{"compound": "monoclinic ordered Ta0.5Nb0.5Pd3", "space_group": "No. 11", "system": "2 + 2 superlattice", "method": "SOGGA", "atomic volume [A^3/atom]": 14.8}